Calculated properties

With PBEsol, we obtain for CuKS (space group Pnma) a G_Hill of 5.23 GPa, a Young's modulus (Voigt–Reuss–Hill average) of 14.37 GPa, a polycrystalline Poisson's ratio ν (Hill average) of 0.374, a longitudinal acoustic velocity (polycrystalline average) of 3.160 km/s and an aggregate shear-wave velocity VS of 1.419 km/s.
Calculations on CsSbI₆ (space group R3̄m) with PET-OMat-S (machine-learned potential) yield a G_Hill of 4.40 GPa, a Young's modulus (Voigt–Reuss–Hill average) of 11.33 GPa, a polycrystalline Poisson's ratio ν (Hill average) of 0.288, a longitudinal acoustic velocity (polycrystalline average) of 1.822 km/s, an aggregate shear-wave velocity VS of 0.994 km/s and an elastic Debye temperature θD of 91.20 K.
With PET-OMat-S (machine-learned potential), we obtain for ZnZr₃ (space group Pm3̄m) a G_Hill of 47.71 GPa, a Young's modulus (Voigt–Reuss–Hill average) of 120.1 GPa, a C11 of 128.3 GPa, a C12 of 60.44 GPa, a C44 of 59.96 GPa and a polycrystalline Poisson's ratio ν (Hill average) of 0.259.
With PET-OMat-S+D3(BJ) (machine-learned potential), we obtain for Bi₂Ag₂RbNa₃ (space group Pm) a G_Hill of 8.80 GPa, a Young's modulus (Voigt–Reuss–Hill average) of 23.32 GPa, a polycrystalline Poisson's ratio ν (Hill average) of 0.325, a longitudinal acoustic velocity (polycrystalline average) of 2.469 km/s, an aggregate shear-wave velocity VS of 1.257 km/s and an elastic Debye temperature θD of 135.9 K.